Computed values

PET-OMAD-S (machine-learned potential) run on monoclinic VGaC2 (Cm, monoclinic), +4.5% biaxial strain in the (001) plane finished: E_strained − E_unstrained = 35.80 meV atom⁻¹, mean in-plane stress σ∥ (positive = tensile) = 10.45 GPa
MACE-MPA-0 (machine-learned potential) run on cubic PtKRbI6 (F-43m, cubic), -0.75% uniaxial strain along [111] finished: E_strained − E_unstrained = 0.094 meV atom⁻¹, stress along the uniaxial loading direction (positive for tension) = -0.097 GPa
revPBE+D3 run on rhombohedral AlGaN2 (R-3m, rhombohedral), -2% biaxial strain in the (0001) plane finished: E_strained − E_unstrained = 14.77 meV atom⁻¹, mean in-plane stress σ∥ (positive = tensile) = -13.89 GPa
PET-OMat-S (machine-learned potential) run on hexagonal Ge3Si3N8 (P-6, hexagonal), -1% biaxial strain in the (0001) plane finished: E_strained − E_unstrained = 3.263 meV atom⁻¹, mean in-plane stress σ∥ (positive = tensile) = -4.538 GPa